| Formula | Space group | Case | Theory | Remark | Result |
|---|---|---|---|---|---|
| TaTiSi | I4/mmm, No. 139 | - | HSE06 | - | D(E) averaged from about 0.2 eV below to about 0.2 eV above EF 0.410 states/eV per atom; Voigt–Reuss–Hill shear modulus 97.03 GPa; polycrystalline Young's modulus (Hill) 248.7 GPa; C11 259.6 GPa; C12 169.1 GPa; C13 118.6 GPa |
| Hf3Ru2Cu | P4/mmm, No. 123 | - | r²SCAN+rVV10 | - | D(E) averaged from about 0.2 eV below to about 0.2 eV above EF 0.486 states/eV per atom |
| ScTaAl4 | F-43m, No. 216 | - | PBEsol | - | D(E) averaged from about 0.2 eV below to about 0.2 eV above EF 0.278 states/eV per atom; Voigt–Reuss–Hill shear modulus 98.21 GPa; polycrystalline Young's modulus (Hill) 233.0 GPa; C11 265.2 GPa; C12 53.01 GPa; C44 93.29 GPa |
| InHBrI | R3m, No. 160 | - | TASK | - | D(E) averaged from about 0.2 eV below to about 0.2 eV above EF 0.550 states/eV per atom; ⟨vF⟩ 3.721 10⁵ m/s |
| Au2Ag3 | Immm | - | TM | - | D(E) averaged from about 0.2 eV below to about 0.2 eV above EF 0.255 states/eV per atom |
| AgIn | Amm2 | - | PBEsol+D3(BJ) | doubtful | D(E) averaged from about 0.2 eV below to about 0.2 eV above EF 0.377 states/eV per atom |
| CaNb2Ru3 | P4/mmm | - | LDA | - | D(E) averaged from about 0.2 eV below to about 0.2 eV above EF 0.482 states/eV per atom |
| LaNi2Ga | R-3m, No. 166 | fixed LaNi2Si cell | r2SCAN | doubtful: the average over energy may be far from the value at the Fermi level itself, and can even change the other way | D(E) averaged from about 0.2 eV below to about 0.2 eV above EF 0.698 states/eV per atom |
| HfPdGeSi | Pmn21, No. 31 | fixed TiPdGeSi cell | PBEsol | - | D(E) averaged from about 0.2 eV below to about 0.2 eV above EF 0.372 states/eV per atom |
| LaHf2Ni | P4/mmm | - | r2SCAN | - | D(E) averaged from about 0.2 eV below to about 0.2 eV above EF 1.131 states/eV per atom; ħω_p (directional average) 3.952 eV; Drude ħω_p (ab-plane component) 4.048 eV; c-axis Drude plasma frequency 3.753 eV; orientationally averaged ρλ figure of merit 12.75 10⁻¹⁶ Ω m²; in-plane ρ0 × λ (⊥ c) 12.88 10⁻¹⁶ Ω m² |
| Ca2PdAu | Fm-3m, No. 225 | -0.5% (110) biaxial strain | r2SCAN | - | D(E) averaged from about 0.2 eV below to about 0.2 eV above EF 0.462 states/eV per atom; ⟨vF⟩ 7.014 10⁵ m/s; elastic strain energy 0.330 meV atom⁻¹; direction-averaged in-plane stress σip (positive for tension) -0.474 GPa |
| SnSiGe2 | P3m1, No. 156 | - | PBEsol | - | D(E) averaged from about 0.2 eV below to about 0.2 eV above EF 0.106 states/eV per atom |
| ScHf3N4 | Pm-3m, No. 221 | - | HSE06 | - | D(E) averaged from about 0.2 eV below to about 0.2 eV above EF 0.198 states/eV per atom |
| RbVBr6 | C2/m, No. 12 | fixed RbVCl6 cell | PBEsol | - | D(E) averaged from about 0.2 eV below to about 0.2 eV above EF 0.243 states/eV per atom |
| Ti3MoC4 | R-3m, No. 166 | - | HSE06 | - | D(E) averaged from about 0.2 eV below to about 0.2 eV above EF 0.185 states/eV per atom; Voigt–Reuss–Hill shear modulus 223.7 GPa; polycrystalline Young's modulus (Hill) 538.6 GPa; C11 605.1 GPa; C12 142.2 GPa; C13 163.0 GPa |
| Ta2SiGe3 | C2, No. 5 | - | HSE06 | - | D(E) averaged from about 0.2 eV below to about 0.2 eV above EF 0.207 states/eV per atom |
| TaPdTe3S | Cm, No. 8 | fixed PtPdTe3S cell | rVV10 | - | D(E) averaged from about 0.2 eV below to about 0.2 eV above EF 0.666 states/eV per atom |
| PtAl3 | P-3m1, No. 164 | fixed CuAl3 cell | revTPSS | - | D(E) averaged from about 0.2 eV below to about 0.2 eV above EF 0.384 states/eV per atom; ⟨vF⟩ 7.796 10⁵ m/s |
| GaAl5 | P-6m2, No. 187 | - | HSE06 | - | D(E) averaged from about 0.2 eV below to about 0.2 eV above EF 0.360 states/eV per atom |
| Ta4Pd5Au | Cmmm, No. 65 | - | r²SCAN+rVV10 | - | D(E) averaged from about 0.2 eV below to about 0.2 eV above EF 0.571 states/eV per atom |
| MnRh2Al | Fm-3m, No. 225 | - | r²SCAN+SOC | - | D(E) averaged from about 0.2 eV below to about 0.2 eV above EF 0.578 states/eV per atom; maximum local spin moment 3.803 μ_B; maximum absolute local orbital moment 0.015 μ_B |
| Ir4Ga3Ge | P4/mmm, No. 123 | - | r2SCAN | - | D(E) averaged from about 0.2 eV below to about 0.2 eV above EF 0.596 states/eV per atom |
| TiWCAs | P-6m2, No. 187 | - | PBEsol | - | D(E) averaged from about 0.2 eV below to about 0.2 eV above EF 0.396 states/eV per atom; Voigt–Reuss–Hill shear modulus 118.9 GPa; polycrystalline Young's modulus (Hill) 302.9 GPa; C11 360.5 GPa; C12 115.9 GPa; C13 175.9 GPa |
| TiGe2 | Fddd, No. 70 | fixed TiSi2 cell | r2SCAN | - | D(E) averaged from about 0.2 eV below to about 0.2 eV above EF 0.313 states/eV per atom; ħω_p (directional average) 5.426 eV; orientationally averaged ρλ figure of merit 12.68 10⁻¹⁶ Ω m² |